Calculated properties

the ytterbium palladium hydride YbPdH3 (Pm-3m, No. 221) was studied in DFT (r2SCAN), where its nearest neighbours (Pd–H) equals 1.85 Å and its nearest neighbours (Yb–H) equals 2.61 Å.